Computed values

Cu32Cd15CrO64 (space group C2) | r2SCAN+U (remark: the magnetic order is undecided) | magnetic moment per atom: 0.03 μB per atom
Zr3Te (space group #82), (110) slab | r2SCAN | energy of nitrogen adsorption with the regularized-restored SCAN (r²SCAN) functional: -2.88 eV